Calculated properties

At the r2SCAN level, ordered PbS₀.₆Se₀.₄ (C2/m) shows an a-axis length of 7.417 Å, a cell parameter along the b axis of 4.282 Å and a c-axis lattice parameter of 17.65 Å.
According to r2SCAN, the P_Se defect in a sheet of Sn₂PtS₄Se₂ (1 out of 6) has a total magnetic moment per cell of 1 μ_B and a maximum site-projected spin moment of 0.298 μ_B.
According to HSE06@PBE, a 2D slab of BiSbSe₃ (R3m) (2-layer stack) (remark: doubtful) has a CBM depth below vacuum of 4.8 eV.
At the r²SCAN+D3(BJ) level, ordered BiSbSe₁.₅TeS₀.₅ (Pm) (remark: doubtful: the gap is so narrow that the bands may be inverted) shows a directional harmonic mean hole mass ⟨1/mh*⟩⁻¹ of 0.203 m_0.
According to PBE+D3(BJ), β-GaS (at a (0001) biaxial strain of +0.8%) has an a-axis length of 3.617 Å and a c-axis lattice parameter of 15.45 Å. As measured, unstrained GaS (P63/mmc) has a = 3.59 Å.
According to PET-OMat-S+D3(BJ) (machine-learned potential), a neutral Mg vacancy (site 1 of 2) in Mg2SnGeO6 (R3) (40-atom cell, from the pure elements) has a defect formation enthalpy ΔHf of 8.9 eV.
According to PBEsol, ordered In₀.₄Al₀.₆P (Cm) has an a-axis length of 6.889 Å, a cell parameter along the b axis of 19.89 Å and a c-axis lattice parameter of 3.979 Å.
According to PBE, chalcopyrite ZnGeP₂ (I4̄2d) has a formation energy of -0.2 eV atom⁻¹. As measured, it has a formation enthalpy of -96.7 kJ/mol.
According to HSE06, ordered In₀.₅Ga₀.₅S₀.₅Se₀.₅ (P6̄m2) has a theoretical maximum gap around the Fermi energy of 1.602 eV and a theoretical energy separation between the highest filled and lowest empty states of 1.602 eV.
According to PBE+D3(BJ), Cs2TeSeO8 (I-4m2) (remark: doubtful: it includes the strain energy of another functional's geometry) has an energy relative to the composition-weighted average of CsSeO₄ and CsTeO₄ in their I41/amd forms of 1.101 meV per atom.
At the PW91 level, the Au_Ni defect (16-fold site) in AuBe5-type ZrNi₅ (F4̄3m) (1 out of 20) shows a total magnetic moment per cell of 0.009 μ_B and a maximum site-projected spin moment of 0.002 μ_B.
At the PBE+D3(BJ) level, a 2D slab of Sb₂Te₃ (R3̄m) (layer count 1) shows an average nearest-neighbor distance of 3.023 Å, a separation of the outermost nuclei along the surface normal of 7.407 Å and an a-axis length of 4.236 Å.